Simulation summary

Q: What does HSE06 give for the iron titanium oxide Fe8Ti3O18 (space group C2/m, No. 12)?
A: The average volume per atom is 12.3 Å3/atom.

Q: What does r2SCAN give for BaZnW2Te6 (space group P-1)?
A: The formation energy from the elements is -0.55 eV/atom.

Q: What does r²SCAN+U give for the manganese oxide MnO2 (space group Pbcn, No. 60)?
A: The net spin moment is 0.00 μ_B/atom.

Q: What does r²SCAN+rVV10 give for the strontium calcium gold arsenide SrCaAu2As2 (space group P-62m, No. 189)?
A: The bulk elastic modulus is 71 GPa.